Computed values

stibnite Sb2S3 [Pnma], Ge on S's site, on the 4c site with 3 Sb neighbours at a mean 2.75 Å / r2SCAN+rVV10 / distance between Ge and its nearest neighbor Sb in the -2 charge state: 2.69 Å / off-center displacement of Ge (charge state -2): 0.25 Å